Calculated properties

With r²SCAN on HSE06 geometries, we obtain for Va_{B} in h-boron nitride (at the measured lattice, charge 0, spin 1/2, about C2v symmetry, nucleus: B with 3 N at 1.41 to 1.46 Å, 2.96 Å from the atom with the most spin, mean of 2 alike) (remark: may be spin-contaminated; in a test radical the isotropic part was over 25% off the all-electron value) an isotropic ¹¹B hyperfine coupling constant of 13.8 MHz and a ¹¹B anisotropic hyperfine constant b (A∥ = a + 2b) of -5.89 MHz.